| Formula | Space group | expt. | Method | Bulk modulus B [GPa] |
|---|---|---|---|---|
| tetragonal FePd$_{5}$S | No. 123 | - | DFT (r2SCAN) | 163 |
| rhombohedral Sr$_{2}$CaPd$_{2}$Pt$_{7}$ | No. 166 | - | DFT (r2SCAN) | 146 |
| cubic BeAlB | No. 216 | - | DFT (r2SCAN) | 146 |
| tetragonal V$_{5}$Mo$_{4}$ | No. 139 | - | DFT (r2SCAN) | 228 |
| monoclinic nickel(II) pyrophosphate | No. 12 | - | r2SCAN+U | 150 |
| tetragonal La$_{2}$Pd$_{4}$AgZn$_{3}$ | No. 115 | - | DFT (r2SCAN) | 99 |
| orthorhombic Fe$_{5}$Pd$_{6}$Pt | No. 71 | - | DFT (r2SCAN) | 185 |
| tetragonal Sm$_{2}$Mo$_{2}$O$_{7}$ | No. 88 | - | r2SCAN+U | 195 |
| rhombohedral Ca$_{2}$P$_{2}$S$_{6}$ | No. 148 | - | r2SCAN+rVV10 | 25 |
| HgInPSe | R3m | - | r2SCAN+rVV10 | 62 |
| gallium phosphide | - | bulk modulus 88.7 GPa (zincblende) | DFT (r2SCAN) | 88 |
| Mg2RhSn2 | C2/m | - | DFT (r2SCAN) | 63 |
| tetragonal BaAu$_{6}$Sb$_{2}$ | No. 123 | - | DFT (r2SCAN) | 67 |
| monoclinic Ca$_{2}$NiZn | No. 11 | - | DFT (r2SCAN) | 39 |
| Fr2AgInF6 | Fm-3m | - | DFT (r2SCAN) | 47 |
| MnNi2 | I41/amd | - | DFT (r2SCAN) | 174 |
| SrRh4B4 | P42/n | - | DFT (r2SCAN) | 203 |
| orthorhombic HfTa$_{4}$B$_{6}$ | No. 65 | - | DFT (r2SCAN) | 291 |
| rhombohedral La$_{8}$Ir$_{3}$Te$_{4}$S | No. 166 | - | r2SCAN+rVV10 | 67 |
| orthorhombic PtTe | No. 63 | - | DFT (r2SCAN) | 95 |
| SrLaPt4 | F-43m | - | DFT (r2SCAN) | 144 |
| tetragonal TiNb$_{2}$Ga$_{4}$ | No. 139 | - | DFT (r2SCAN) | 139 |
| orthorhombic Ba$_{3}$Bi$_{2}$O | No. 55 | - | r2SCAN+rVV10 | 32 |
| cubic Rb$_{2}$CrF$_{6}$ | No. 225 | - | r2SCAN+U | 21 |
| orthorhombic manganese dioxide | No. 60 | MnO2 (phase not stated): bulk modulus 340 GPa (polycrystal, adiabatic, Birch-Murnaghan fit, initial density 4.31 g/cm3, shock-wave Hugoniot) | r2SCAN+U | 229 |
| Rh3Zn7 | C2/m | - | DFT (r2SCAN) | 153 |
| orthorhombic Sc$_{6}$Ir$_{5}$Ag | No. 71 | - | DFT (r2SCAN) | 161 |
| hexagonal CaNi$_{3}$Ga$_{2}$ | No. 191 | - | DFT (r2SCAN) | 121 |
| monoclinic Ag$_{2}$F$_{3}$ | No. 15 | - | DFT (r2SCAN) | 53 |
| tetragonal strontium tungstate | No. 125 | SrWO4 (I41/a): bulk modulus 64 GPa | DFT (r2SCAN) | 72 |
| cubic MgRuIrSi | No. 216 | - | DFT (r2SCAN) | 228 |
| rhombohedral Mg$_{2}$Ti$_{2}$Rh$_{3}$ | No. 166 | - | DFT (r2SCAN) | 114 |